* amorphous InGaZnO4 (cooled at 3 K/ps), In atom (bonded to 6 O at 2.10 to 2.31 Å), defect-free, quenched sample 8: LAK on r²SCAN geometries (remark: such values missed their lab check, which had only other elements; a learned potential made the glass) indium-115 quadrupolar coupling C_Q -266 MHz